Q: What does HSE06 give for PuGe₃ (Pm3̄m) (remark: not the ground state)?
A: The average DOS within approximately ±0.2 eV of the Fermi level is 0.611 states/eV per atom, the spin polarization ratio near the Fermi energy is 22.18 % and the maximum local spin moment is 4.792 μ_B.

Task: estimate the r²SCAN result for Mn2Fe2Pd3 (Imm2) (+6.75% shear strain between [100] and [010]) (remark: doubtful: it relaxed to a cell whose proportions differ from the given one's by over 8%).
Answer: average DOS within approximately ±0.2 eV of the Fermi level 0.498 states/eV per atom, spin polarization ratio near the Fermi energy -42.64 %, maximum local spin moment 3.961 μ_B, strain energy Es 20.05 meV per atom and shear stress σs 6.660 GPa

Q: What does r²SCAN give for Ni₂CoTaO₆ (R3) (remark: doubtful)?
A: The average DOS within approximately ±0.2 eV of the Fermi level is 0.416 states/eV per atom.

Q: What does r2SCAN+rVV10 give for Sr2Ti2Bi2OF2 (I4/mmm)?
A: The average DOS within approximately ±0.2 eV of the Fermi level is 0.393 states/eV per atom.

Task: estimate the r²SCAN result for MgZrCo₂ (Fm3̄m) (under biaxial strain of +1.5% in the (110) plane).
Answer: average DOS within approximately ±0.2 eV of the Fermi level 0.310 states/eV per atom, mean Fermi speed 3.214 10⁵ m/s, strain energy Es 5.233 meV per atom and half-trace of the in-plane stress tensor (compression negative) 3.930 GPa

Q: What does LAK give for Ca2Ir3As4 (P4mm) (on the lattice of Ca2Co3As4)?
A: The average DOS within approximately ±0.2 eV of the Fermi level is 0.338 states/eV per atom.

Q: What does GAM give for GaBiO (R3̄m)?
A: The average DOS within approximately ±0.2 eV of the Fermi level is 0.320 states/eV per atom.

Task: estimate the r²SCAN result for Ti5Ir (P4/mmm).
Answer: average DOS within approximately ±0.2 eV of the Fermi level 1.135 states/eV per atom and energy relative to the C2/m phase 34.10 meV per atom

Q: What does r²SCAN give for HfFeCu₄ (F4̄3m)?
A: The average DOS within approximately ±0.2 eV of the Fermi level is 1.321 states/eV per atom, the spin polarization ratio near the Fermi energy is -62.21 % and the maximum local spin moment is 2.798 μ_B.

Q: What does v2-sregTM give for CeSi₂ (cerium disilicide) (I4₁/amd) (constrained to the PuSi₂ lattice)?
A: The average DOS within approximately ±0.2 eV of the Fermi level is 1.373 states/eV per atom.

Task: estimate the r²SCAN result for VMnFeGa (F-43m) (+3.6% uniaxial strain along [111]) (remark: doubtful).
Answer: average DOS within approximately ±0.2 eV of the Fermi level 0.709 states/eV per atom, mean Fermi speed 2.414 10⁵ m/s, spin polarization ratio near the Fermi energy -24.56 %, maximum local spin moment 3.563 μ_B, M_orb for the most magnetic atomic species 0.014 μ_B and strain energy Es 11.34 meV per atom

Task: estimate the optPBE-vdW result for ZrTi₂V₆ (C2/m) (under 15 GPa pressure).
Answer: average DOS within approximately ±0.2 eV of the Fermi level 1.499 states/eV per atom